GGA-PBEsol gives NiAs-type CrTe [No. 194] a minimum optical phonon frequency ω$_{min}$ at the Γ point (imaginary modes negative) of 126.5 cm^-1.
HSE gives Mg$_{2}$HgS$_{3}$ [No. 9] an average distance between S and its 4 nearest neighbours of 2.488 Å.
GGA-PBEsol gives Au$_{3}$TaS$_{4}$ [No. 215] an electron effective mass m* of 0.22 m_0.
HSE predicts that Ga3Al2BP6 [P3m1] has an average volume per atom of 19.0 Å³ per atom.
SCAN gives In$_{3}$B$_{3}$As$_{4}$Sb$_{2}$ [No. 156] a DOS within ~0.4 eV of E$_{F}$ of 0.155 states/eV per atom.
r²SCAN predicts that ZnAlPO [No. 29] has an electron effective mass m* of 0.26 m_0.
HISS+SOC gives ordered WOI$_{3.5}$Br$_{0.5}$ [No. 1] (remark: doubtful: it includes the strain energy of another functional's geometry) a mixing energy relative to WOBr$_{4}$ and WOI$_{4}$ in the I4 structure of 0.551 meV per atom.
r2SCAN+rVV10 predicts that ZrMn2O6 [P-31m] (remark: not the ground state) has an average volume per atom of 10.3 Å³ per atom.
GGA-PBEsol predicts that RbCsAuBi [No. 40] has a bulk elastic modulus of 13 GPa.
DFT-LDA predicts that SrPdAlSi$_{2}$ [No. 119] has an average volume per atom of 17.8 Å³ per atom.
GGA-PBEsol gives Pb$_{2}$ZnSeS$_{2}$ [No. 15] a minimum optical phonon frequency ω$_{min}$ at the Γ point (imaginary modes negative) of -121.9 cm^-1.
GGA-PBEsol gives Cu$_{7}$Al [No. 225] an average volume per atom of 11.7 Å³ per atom.
GGA-PBEsol gives LuTe [P-6m2] (on the lattice of ZrTe) a DOS within ~0.2 eV of E$_{F}$ of 0.913 states/eV per atom and a mean Fermi velocity ⟨v$_{F}$⟩ of 3.966 10⁵ m/s.
HSE predicts that BaAg$_{2}$GeS$_{2}$Te$_{2}$ [No. 5] has a density ρ of 5.361 g/cc, an average nearest-neighbor distance of 2.548 Å, a lattice parameter along the a axis of 10.02 Å, a b-axis length of 8.460 Å, a unit cell dimension c of 7.171 Å and an angle β between the conventional lattice vectors a and c of 130.6 degrees.
rev-vdW-DF2 predicts that ZrS$_{2}$ [No. 166] has a calculated minimum direct band gap of 1.548 eV.
SevenNet-0+D3(BJ) (machine-learned potential) predicts that In$_{2}$NP [No. 156] (biaxially strained by -1.5% in the (0001) plane) has an average volume per atom of 19.9 Å³ per atom.
HSE predicts that Sr$_{2}$CN$_{2}$F$_{2}$ [No. 164] (under uniaxial strain of +1% in the [1-100] direction, other dimensions fixed) has a calculated E$_{gap}$ of 4.92 eV.
r²SCAN gives ordered AlP$_{0.4}$As$_{0.6}$ [No. 119] a density ρ of 3.194 g/cc, an average nearest-neighbor distance of 2.418 Å, a lattice parameter along the a axis of 3.960 Å, a unit cell dimension c of 27.95 Å and an Al-site bond length averaged over the 4 nearest neighbours of 2.424 Å.
GGA-PBEsol predicts that Au$_{2}$Cu$_{2}$In [No. 12] (remark: without LO-TO splitting) has a highest-frequency Γ mode without LO–TO splitting of 174 cm^-1.
r²SCAN predicts that Cs$_{2}$AcLaSe$_{2}$S$_{2}$ [No. 10] has a heat of formation of -2.13 eV atom⁻¹.
r²SCAN predicts that InGa4P3As2 [R3m] has a heat of formation of -0.45 eV atom⁻¹.
Measurements on unstrained FeNbO4 (monoclinic, P2/c) find a highest zone-centre phonon of 818 cm⁻¹ (Ag, highest Raman-active mode, Raman spectroscopy). SevenNet-0 (machine-learned potential) predicts that FeNbO$_{4}$ [No. 30] (with the lattice vectors of ScNbO$_{4}$) (remark: without LO-TO splitting) has a highest-frequency Γ mode without LO–TO splitting of 782 cm^-1.
GGA-PBEsol predicts that Na$_{2}$GeBrCl$_{3}$ [No. 38] has an average volume per atom of 25.8 Å³ per atom.
r2SCAN+D3(BJ) gives Ba3W2O9 [R-3m] a mean high-frequency relative permittivity of 4.492, a directionally averaged long-wavelength refractive index of 2.119 and a birefringence (n$_{e}$ − n$_{o}$) of -0.132.